First-principles data

When NiPt<sub>2</sub>Ru (P4/mmm) (uniaxial strain ε = -3.6% along [110]) is calculated with DFT (PBEsol), the lowest zone-center optical phonon frequency (negative if imaginary) is 107.9 1/cm. When 2H-GaCuO<sub>2</sub> (P6<sub>3</sub>/mmc) is calculated with DFT (PBEsol), the lowest zone-center optical phonon frequency (negative if imaginary) is 54.34 1/cm. When AgNbO3 (Pm-3m) is calculated with DFT (PBEsol), the lowest zone-center optical phonon frequency (negative if imaginary) is -180.1 1/cm. We ran DFT (PBEsol) on ZnMg<sub>3</sub>O<sub>4</sub> (Cmmm) (+1.2% (001) biaxial strain) and found that its lowest zone-center optical phonon frequency (negative if imaginary) is 150.9 1/cm and its average high-frequency dielectric constant is 3.626. When MoWO<sub>6</sub> (Amm2) is calculated with DFT (r2SCAN), the lowest zone-center optical phonon frequency (negative if imaginary) is 82.67 1/cm. We ran DFT (PBEsol) on wurtzite SiC ((11-20)-plane biaxial strain: +2%, cell clamped out of plane) and found that its lowest zone-center optical phonon frequency (negative if imaginary) is 252.1 1/cm. When AlGaO<sub>3</sub> (R3m) (lattice fixed to that of InAlO<sub>3</sub>) is calculated with DFT (PBE), the lowest zone-center optical phonon frequency (negative if imaginary) is 114.5 1/cm. We ran SevenNet-0 (machine-learned potential) on HfSiC<sub>2</sub> (P3m1) and found that its lowest zone-center optical phonon frequency (negative if imaginary) is 38.78 1/cm. When Al<sub>5</sub>Y<sub>2</sub>N<sub>7</sub> (R-3m) is calculated with PET-MAD-S 1.6 (machine-learned potential), the lowest zone-center optical phonon frequency (negative if imaginary) is 81.56 1/cm. When SnSi<sub>5</sub> (Imm2) (external pressure of 1 GPa) is calculated with DFT (PBEsol), the lowest zone-center optical phonon frequency (negative if imaginary) is 81.46 1/cm. We ran DFT (PBE) on NbTaCN (Pmm2) (+2.4% (010) biaxial strain) and found that its lowest zone-center optical phonon frequency (negative if imaginary) is 147.6 1/cm. When cubic perovskite AlYO<sub>3</sub> (Pm-3m) (external pressure of 2.5 GPa) is calculated with SevenNet-l3i5 (machine-learned potential), the lowest zone-center optical phonon frequency (negative if imaginary) is -73.77 1/cm. We ran PET-MAD-S 1.6 (machine-learned potential) on SiGe (Pmma) and found that its lowest zone-center optical phonon frequency (negative if imaginary) is 110.5 1/cm. When Cu2ScAlO4 (P-3m1) is calculated with SevenNet-0 (machine-learned potential), the lowest zone-center optical phonon frequency (negative if imaginary) is 58.61 1/cm. When Y2ScInN4 (C2/m) (-2.4% uniaxial strain along [001]) is calculated with DFT (PBEsol), the lowest zone-center optical phonon frequency (negative if imaginary) is 104.7 1/cm and the average high-frequency dielectric constant is 9.476. We ran MACE-MPA-0 (machine-learned potential) on CuCoLa<sub>2</sub>Sb<sub>4</sub> (P-4m2) and found that its lowest zone-center optical phonon frequency (negative if imaginary) is -41.76 1/cm. We ran SevenNet-0 (machine-learned potential) on LuScO<sub>3</sub> (P-3m1) and found that its lowest zone-center optical phonon frequency (negative if imaginary) is 67.03 1/cm. When AlSbP2Br2 (P2/m) is calculated with PET-MAD-S 1.6 (machine-learned potential), the lowest zone-center optical phonon frequency (negative if imaginary) is -81.79 1/cm. When Bi<sub>3</sub>AgNa<sub>2</sub>S<sub>6</sub> (C2/m) is calculated with DFT (PBE), the lowest zone-center optical phonon frequency (negative if imaginary) is 16.06 1/cm. We ran MACE-MPA-0 (machine-learned potential) on ScAlO3 (P4/mbm) and found that its lowest zone-center optical phonon frequency (negative if imaginary) is -187.5 1/cm. We ran PBE+D3(BJ) on Bi4S3Te3 (P2/m) and found that its lowest zone-center optical phonon frequency (negative if imaginary) is 30.27 1/cm. When Al3InP4 (P-43m) (+1% uniaxial strain along [001]) is calculated with DFT (PBEsol), the lowest zone-center optical phonon frequency (negative if imaginary) is 91.68 1/cm. We ran SevenNet-0 (machine-learned potential) on TaRu<sub>2</sub>VO<sub>8</sub> (Cmm2) and found that its lowest zone-center optical phonon frequency (negative if imaginary) is 96.11 1/cm. When NbTaAg<sub>2</sub>O<sub>6</sub> (R3) is calculated with DFT (PBE), the lowest zone-center optical phonon frequency (negative if imaginary) is 63.57 1/cm.